First-principles data

MgRuSn (space group Fdd2), 119Sn Mössbauer effect
functional: DFT-r2SCAN
isomer shift at Sn nuclei (CaSnO3 or SnO2 standard): 1.66 mm/s
Sn quadrupole splitting: 0.70 mm/s
principal EFG component V_zz at the Sn site: -8.33 ×10²¹ V/m²
tin electric field gradient (EFG) asymmetry parameter: 0.31

ordered BaPt3Sn0.5Si0.5 (space group C2/m), 119Sn Mössbauer effect
functional: DFT-r2SCAN
isomer shift at Sn nuclei (CaSnO3 or SnO2 standard): 1.50 mm/s
Sn quadrupole splitting: 1.26 mm/s
principal EFG component V_zz at the Sn site: -15.1 ×10²¹ V/m²
tin electric field gradient (EFG) asymmetry parameter: 0.23

CaAgSn2 (space group P4/mmm), 119Sn Mössbauer effect
functional: DFT-r2SCAN
isomer shift at Sn nuclei (CaSnO3 or SnO2 standard): 2.38 mm/s
Sn quadrupole splitting: -1.29 mm/s
principal EFG component V_zz at the Sn site: 15.1 ×10²¹ V/m²
tin electric field gradient (EFG) asymmetry parameter: 0.47

SrAgZn2Sn (space group Imm2), 119Sn Mössbauer effect
functional: DFT-r2SCAN
isomer shift at Sn nuclei (CaSnO3 or SnO2 standard): 1.93 mm/s
Sn quadrupole splitting: -0.79 mm/s
principal EFG component V_zz at the Sn site: 9.53 ×10²¹ V/m²
tin electric field gradient (EFG) asymmetry parameter: 0.18

orthorhombic Ti3Sn, 119Sn Mössbauer effect
functional: DFT-r2SCAN
isomer shift at Sn nuclei (CaSnO3 or SnO2 standard): 1.51 mm/s
Sn quadrupole splitting: -0.24 mm/s
principal EFG component V_zz at the Sn site: 2.86 ×10²¹ V/m²
tin electric field gradient (EFG) asymmetry parameter: 0.01

Pd14SnTe (space group P4/mmm), 119Sn Mössbauer effect
functional: DFT-r2SCAN
isomer shift at Sn nuclei (CaSnO3 or SnO2 standard): 1.48 mm/s
Sn quadrupole splitting: 0.30 mm/s
principal EFG component V_zz at the Sn site: -3.57 ×10²¹ V/m²
tin electric field gradient (EFG) asymmetry parameter: 0.00

Rb2Au2Sn (space group C2/c), 119Sn Mössbauer effect
functional: DFT-r2SCAN
isomer shift at Sn nuclei (CaSnO3 or SnO2 standard): 2.24 mm/s
Sn quadrupole splitting: -1.06 mm/s
principal EFG component V_zz at the Sn site: 12.6 ×10²¹ V/m²
tin electric field gradient (EFG) asymmetry parameter: 0.32

cubic SrSnO3 (space group Pm-3m), 119Sn Mössbauer effect
functional: DFT-r2SCAN
isomer shift at Sn nuclei (CaSnO3 or SnO2 standard): -0.08 mm/s
Sn quadrupole splitting: 0.00 mm/s

La4SnGeO (space group Cmcm), 119Sn Mössbauer effect
functional: DFT-r2SCAN
isomer shift at Sn nuclei (CaSnO3 or SnO2 standard): 1.85 mm/s
Sn quadrupole splitting: -0.36 mm/s
principal EFG component V_zz at the Sn site: 4.14 ×10²¹ V/m²
tin electric field gradient (EFG) asymmetry parameter: 0.56

Cu2NiSn3S8 (space group R-3m), 119Sn Mössbauer effect
functional: DFT-r2SCAN
isomer shift at Sn nuclei (CaSnO3 or SnO2 standard): 1.31 mm/s
Sn quadrupole splitting: -0.40 mm/s
principal EFG component V_zz at the Sn site: 4.63 ×10²¹ V/m²

Nb6SnSb (space group Pm-3), 119Sn Mössbauer effect
functional: DFT-r2SCAN
isomer shift at Sn nuclei (CaSnO3 or SnO2 standard): 1.38 mm/s
Sn quadrupole splitting: 0.00 mm/s

CH3NH3SnCl3 (space group Pm), 119Sn Mössbauer effect
functional: r2SCAN+rVV10
isomer shift at Sn nuclei (CaSnO3 or SnO2 standard): 3.85 mm/s
Sn quadrupole splitting: 0.86 mm/s
principal EFG component V_zz at the Sn site: -10.3 ×10²¹ V/m²
tin electric field gradient (EFG) asymmetry parameter: 0.14

ordered In2.5Ga0.5Sn (space group Pbam), 119Sn Mössbauer effect
functional: DFT-r2SCAN
isomer shift at Sn nuclei (CaSnO3 or SnO2 standard): 2.82 mm/s
Sn quadrupole splitting: 0.25 mm/s
principal EFG component V_zz at the Sn site: -3.03 ×10²¹ V/m²
tin electric field gradient (EFG) asymmetry parameter: 0.08

Sr2FeSnO6 (space group Fm-3m), 119Sn Mössbauer effect
functional: DFT-r2SCAN
isomer shift at Sn nuclei (CaSnO3 or SnO2 standard): 0.14 mm/s
Sn quadrupole splitting: 0.00 mm/s

Mg6Pd5Sn (space group Immm), 119Sn Mössbauer spectrum
functional: DFT-r2SCAN
isomer shift at Sn nuclei (CaSnO3 or SnO2 standard): 2.04 mm/s
Sn quadrupole splitting: 0.33 mm/s
principal EFG component V_zz at the Sn site: -3.91 ×10²¹ V/m²
tin electric field gradient (EFG) asymmetry parameter: 0.22

K4SnSiSe6 (space group P1), 119Sn Mössbauer spectrum
functional: r2SCAN+rVV10
isomer shift at Sn nuclei (CaSnO3 or SnO2 standard): 1.49 mm/s
Sn quadrupole splitting: 1.11 mm/s
principal EFG component V_zz at the Sn site: -11.9 ×10²¹ V/m²
tin electric field gradient (EFG) asymmetry parameter: 0.89

BaSnSiS4 (space group P21/m), 119Sn Mössbauer effect
functional: r2SCAN+rVV10
isomer shift at Sn nuclei (CaSnO3 or SnO2 standard): 3.74 mm/s
Sn quadrupole splitting: -1.07 mm/s
principal EFG component V_zz at the Sn site: 11.6 ×10²¹ V/m²
tin electric field gradient (EFG) asymmetry parameter: 0.82

Sc5Ga2Sn (space group I4/mcm), 119Sn Mössbauer spectrum
functional: DFT-r2SCAN
isomer shift at Sn nuclei (CaSnO3 or SnO2 standard): 1.69 mm/s
Sn quadrupole splitting: -0.16 mm/s
principal EFG component V_zz at the Sn site: 1.93 ×10²¹ V/m²
tin electric field gradient (EFG) asymmetry parameter: 0.00

Ag2Au9Sn (space group P4/mmm), 119Sn Mössbauer effect
functional: DFT-r2SCAN
isomer shift at Sn nuclei (CaSnO3 or SnO2 standard): 2.24 mm/s
Sn quadrupole splitting: -0.18 mm/s
principal EFG component V_zz at the Sn site: 2.17 ×10²¹ V/m²
tin electric field gradient (EFG) asymmetry parameter: 0.00

Ca3Pd4Sn2 (space group C2/m), 119Sn Mössbauer spectrum
functional: DFT-r2SCAN
isomer shift at Sn nuclei (CaSnO3 or SnO2 standard): 1.71 mm/s
Sn quadrupole splitting: -1.16 mm/s
principal EFG component V_zz at the Sn site: 13.9 ×10²¹ V/m²
tin electric field gradient (EFG) asymmetry parameter: 0.20

MnPd9Sn2 (space group P4/mmm), 119Sn Mössbauer effect
functional: DFT-r2SCAN
isomer shift at Sn nuclei (CaSnO3 or SnO2 standard): 1.67 mm/s
Sn quadrupole splitting: 0.06 mm/s
principal EFG component V_zz at the Sn site: -0.71 ×10²¹ V/m²
tin electric field gradient (EFG) asymmetry parameter: 0.00

Au4ZnSn (space group P2/m), 119Sn Mössbauer effect
functional: DFT-r2SCAN
isomer shift at Sn nuclei (CaSnO3 or SnO2 standard): 2.45 mm/s
Sn quadrupole splitting: 0.82 mm/s
principal EFG component V_zz at the Sn site: -9.88 ×10²¹ V/m²
tin electric field gradient (EFG) asymmetry parameter: 0.03

Zr6SnBi (space group Amm2), 119Sn Mössbauer spectrum
functional: DFT-r2SCAN
isomer shift at Sn nuclei (CaSnO3 or SnO2 standard): 1.54 mm/s
Sn quadrupole splitting: -0.17 mm/s
principal EFG component V_zz at the Sn site: 2.03 ×10²¹ V/m²
tin electric field gradient (EFG) asymmetry parameter: 0.24

Ag3Bi3SnSe8 (space group R-3m), 119Sn Mössbauer effect
functional: r2SCAN+rVV10
isomer shift at Sn nuclei (CaSnO3 or SnO2 standard): 1.46 mm/s
Sn quadrupole splitting: 0.09 mm/s
principal EFG component V_zz at the Sn site: -1.03 ×10²¹ V/m²
tin electric field gradient (EFG) asymmetry parameter: 0.00